[DFT-PBEsol] Zr2MoGe2 (space group P4/mbm, no. 127): density of states N(E) averaged over approximately EF ± 0.2 eV = 0.334 states/eV per atom
[mTASK] ilmenite NiTiO3 (space group R-3, no. 148), R-3-ordered, unlike-pair fraction 25%: largest on-site spin moment = 1.724 Bohr magnetons [experiment: NiTiO3 (R-3): ordered moment 2.3 μB (for Ni, neutron diffraction)]
[DFT (LDA)] La4Au3Zn (space group Pmm2) (remark: doubtful: it includes the strain energy of another functional's geometry): ΔHf = -0.6 eV per atom
[DFT-r2SCAN] KLaCl4 (space group P4/mmm, no. 123), using the KLaBr4 cell parameters: Hill shear modulus = 8.10 GPa, Hill-averaged Young's modulus = 20.07 GPa, elastic stiffness coefficient c11 = 36.18 GPa, elastic stiffness coefficient c12 = 16.25 GPa, elastic stiffness coefficient c13 = 0.36 GPa
[PET-OMat-S (machine-learned potential)] Cs2PtIClBr2 (space group Pm): ΔHf = -1.3 eV per atom
[PBEsol+SOC] URuSb2 (space group P4/nmm, no. 129) (remark: doubtful): density of states N(E) averaged over approximately EF ± 0.2 eV = 1.357 states/eV per atom, largest on-site spin moment = 0.541 Bohr magnetons, maximum on-site orbital magnetic moment (absolute value) = 0.830 Bohr magnetons
[PET-OMat-S (machine-learned potential)] TaSbO5 (space group Pmc21, no. 26) (remark: doubtful): Hill shear modulus = 71.30 GPa, Hill-averaged Young's modulus = 189.1 GPa, Poisson's ratio νH in the Hill approximation = 0.326, polycrystalline longitudinal sound velocity = 6.555 km/s, shear sound speed (polycrystalline) = 3.333 km/s, elastic-constant Debye temperature TD = 459.8 K
[DFT-HSE06] YLuBi2 (space group P4/mmm, no. 123): computed bandgap energy = 0.0 eV